| compound | system | theory | remark | initial-state Mg 2p core-level binding-energy shift relative to the perfect crystal, averaged over 6 atoms 2.1 Å from the defect center [eV] |
|---|---|---|---|---|
| B1 MgO | point defect N_O, charge -1 | r²SCAN | such values missed their lab check, which had only other elements; the frozen core may make Mg's shifts 10 to 20% too large | -0.92 |